Calculated properties

r2SCAN+U predicts that Nd8BiCr7O24 (P-1) has a shear elastic modulus of 82 GPa and an elastic modulus of 213 GPa. r2SCAN+rVV10 predicts that Mg2HgCdSe4 (P-4m2) has a mean atomic volume of 27 Å³ per atom. DFT-r2SCAN gives a (001)-oriented surface of Hf7Sn8GeO32 (Fmmm) a surface energy per unit area of 1.4 J/m². DFT-HSE06 predicts that Ca7W4O19 (C2/m) has a computed energy gap of 4.1 eV. r2SCAN+rVV10 predicts that perovskite GdGaO3 has a volumetric mass density of 8.21 g/cm^3, a decomposition energy ΔEd (compound minus competing phases) of 8 meV per atom and an E_coh per atom of 6.19 eV per atom. DFT-r2SCAN gives a (001)-oriented surface of Hf2Al (I4/mcm) a WF of 4.5 eV. an optimally tuned hybrid (PBE-based) predicts that Ag2InGaS4 (I-4) has a tuned SR EXX fraction of 27.1 % and a spread of the WF selected for tuning of 2.17 Å². DFT-r2SCAN predicts that a (22-1)-oriented surface of Bi14O20(SO4) (Cm) has a surface energy per unit area of 0.3 J/m². DFT-r2SCAN gives Gd2O2(CO3) (Cmcm) a mean atomic volume of 13 Å³ per atom. DFT-r2SCAN gives a (0001)-oriented surface of Ti3V2Si3 (P6_3/mcm) a surface energy per unit area of 2.3 J/m². DFT-r2SCAN predicts that the (1-11) surface of Ca3Al2O6 (P1) has a surface energy per unit area of 0.9 J/m². DFT-r2SCAN predicts that the (111) surface of Rh5InGa4 (P4/mmm) has a WF of 4.7 eV. r2SCAN+U predicts that a neutral Mn vacancy (VMn) in PbMnTeO6 (P312) (Mn-rich limit) has a formation energy E_f of 9.9 eV. DFT-r2SCAN predicts that a (10-11)-oriented surface of Nb2AlC MAX phase (P6_3/mmc) has a surface energy per unit area of 2.4 J/m². DFT-r2SCAN predicts that a (311)-oriented surface of cubic Laves phase ZrNi2 (spin polarization neglected) has a WF of 4.1 eV. DFT-r2SCAN gives LaIr2In7 (I4/mmm) a bulk modulus K of 83 GPa. r2SCAN+rVV10 predicts that margarosanite (Ca2PbSi3O9) has a shear elastic modulus of 42 GPa and an elastic modulus of 108 GPa. DFT-r2SCAN predicts that ZrWSi (Pnma) has a shear elastic modulus of 115 GPa and an elastic modulus of 288 GPa. DFT-r2SCAN gives SrZn4O5 (P6_3mc) a volumetric mass density of 5.34 g/cm^3, a decomposition energy ΔEd (compound minus competing phases) of 159 meV per atom and an E_coh per atom of 3.94 eV per atom. r2SCAN+rVV10 gives Hg5Te4Se (I-4) a ΔEf of -0.2 eV per atom. r2SCAN+rVV10 gives a (21-30)-oriented surface of AlN a surface energy per unit area of 2.7 J/m². r2SCAN+U predicts that maricite NaNiPO4 (Pnma) has a mean atomic volume of 10 Å³ per atom. RPA, on RPBE's structures gives a (112)-oriented surface of Tb2Ir2Cu (Immm) an E_ads^RPA(CO) of -1.91 eV. DFT-HSE06 predicts that BaHfF6 (Cmme) has a computed energy gap of 9.5 eV. DFT-r2SCAN gives Y6In2O (Fm-3m) a bulk modulus K of 65 GPa. DFT-r2SCAN gives a (103)-oriented surface of GdMn2Ge2 (I4/mmm) (remark: on (103), N next to Mn, H to Ge and Mn) a r2SCAN NH3* dissociation barrier of 1.57 eV, a ΔE‡_diss from NH3(g) (r²SCAN) of 0.55 eV and an energy of the NH3 dissociation transition state with the r2SCAN functional of 0.553 eV. DFT-HSE06 gives TlSmTe2 (R-3m) (remark: 4f levels left out) a computed lowest direct bandgap of 1.82 eV. DFT-r2SCAN predicts that Ga2(SO4)(TeO3)(OH)2 (P2_1/m) has a high-frequency dielectric constant ε∞ (r2SCAN) of 3.21. DFT-r2SCAN gives a (20-1)-oriented surface of Cu10Hg3Zn2Ge5S20 (C2) a surface energy per unit area of 0.5 J/m². DFT-r2SCAN predicts that Ta16GeC8As7 (P-6m2) has a volumetric mass density of 13.13 g/cm^3, a decomposition energy ΔEd (compound minus competing phases) of 4 meV per atom, an E_coh per atom of 7.28 eV per atom and an electronic density of states at the Fermi level N(EF) of 0.29 per eV per atom. DFT-r2SCAN predicts that EuAl2Se4 (Cccm) has a shear elastic modulus of 22 GPa and an elastic modulus of 55 GPa. DFT-r2SCAN gives a (211)-oriented surface of Dy2Au3Ga5 (Ibam) a surface energy per unit area of 1.1 J/m².